## VTaO5 (space group Pmc2_1, no. 26), neutral interstitial Cu, 28-atom cell
TM results
computed widest gap near the Fermi level: 0.550 eV
computed gap between filled and empty levels: 0.000 eV

## Al2Ge2O7 (space group P21/m), neutral Al-on-Ge antisite (site 1 of 2), 44-atom cell, from the pure elements
DFT (r2SCAN) results
formation energy: -1.94 eV